Simulation summary

| formula | symmetry | theory | bulk elastic modulus [GPa] |
|---|---|---|---|
| TiCr2Cu5O8 | C2/m | r2SCAN+U | 157 |